* HfSnS2Se2 in C2/m, Cl substituting for S (next to 3 Sn), 1 in 8: MACE-MPA-0+D3(BJ) (machine-learned potential) substitution energy E_sub -0.7 eV